DFT results

Within r2SCAN, CaAuGa2Al (Imm2, orthorhombic) is found to have a minimum gold–gallium bond distance d_min of 2.55 angstrom, a minimum gold–aluminum bond distance d_min of 2.59 angstrom, a Ga–Ga nearest-neighbor distance of 2.59 angstrom and a minimum calcium–gallium bond distance d_min of 3.18 angstrom.
Within r2SCAN, Ca2Au4Al3Ge (P-4m2, tetragonal) is found to have a shear modulus of 26.0 GPa, a Young's modulus of elasticity of 70.9 GPa, a Poisson's ratio of 0.36, a mass density of 8.41 g/cm³, a B of 86.0 GPa and an elastic anisotropy index Aᵁ of 0.32.
Pt2RhS4 (Imma, orthorhombic) was studied in r2SCAN, where its mean interband ε″ (800–2500 nm) equals 12.
Sc3Ru3SiAs2 (P-62m, hexagonal) was studied in r2SCAN, where its ρλ along the worst axis equals 174 ×10⁻¹⁶ Ω m².